| formula | system | method | remark | adsorption energy (negative if bound) [eV] |
|---|---|---|---|---|
| Zn(C2H5)2 on the (110) surface of molybdenum precovered with 3.6 N(CH3)2 species per nm² | 1.12 nm² cell | optB88-vdW//rev-vdW-DF2 | the same calculation in rev-vdW-DF2 missed its lab check on clean surfaces; the layer rearranges into a higher form than its reference, and a lower one may exist; an adsorbed state may be short-lived | -0.58 |